DFT results

With WC, we obtain for the (100) face of InGa3Al2P6 (#5) (17.6 Å thick film) an E_vac − E_CBM of 4.4 eV.